Computed values

Q: What does DFT-PBEsol give for a Mn dopant on a Ti site in TiPtSi (F-43m) (with 25% manganese)?
A: The net spin moment of the cell is 3 μB and the largest spin moment on one atom is 3.380 μB.

Q: What does r2SCAN+rVV10 give for the (010) HfCoNiSi2 surface (C2/m) (7.4 Å thick film)?
A: The work function is 4.8 eV.